Simulation summary

Calculations on a recoiling Al atom in aluminum antimonide in F-43m ([0.34 0.92 -1] knock-on in a 144-atom cell at 0 K, 4-fold coordinated by Sb, launched 49° from the vector to a bonded neighbour, initial line of flight passing 1.1 Å from the Al atom 4.2 Å ahead) with r²SCAN molecular dynamics (remark: not checked against measurements; from the kinematics of one head-on collision with a free atom) yield a threshold Xe ion energy for any lasting displacement damage of 12.8 eV and an electron beam energy threshold for any lasting displacement damage of 82.4 keV.